{"compound": "Al(CH₃)₃* → Al(CH₃)₂* + CH₃* on I-precovered, Al-terminated Al₃Ta(110) (5.7 I/nm²)", "system": "slab area 1.4 × 10⁻¹⁴ cm² per cell", "method": "harmonic transition-state theory on rev-vdW-DF2", "remark": "this method missed its lab check on clean surfaces' barriers; an adsorbed state may be short-lived; the layer rearranges into a higher form than its reference, and a lower one may exist; only an estimate, as no saddle converged", "log10 of the backward rate constant in s⁻¹ (300 °C, per site at unit coverages)": 7.1}